cymene adsorbed on Ru(10-15), cymene: p-cymene by rev-vdW-DF2 -> d_min(C–Ru), adsorbate C to surface Ru 2.16 Å, d_min(H–Ru), adsorbate H to surface Ru 1.97 Å, largest C-C bond length inside the adsorbate 1.53 Å
cyclo[CH2CHCHCHCHCH] adsorbed on the mixed Ru/Si-terminated (110) surface of CsCl-type RuSi by rev-vdW-DF2 -> d_min(C–Ru), adsorbate C to surface Ru 2.29 Å, d_min(C–Si), adsorbate C to surface Si 1.97 Å, largest C-C bond length inside the adsorbate 1.52 Å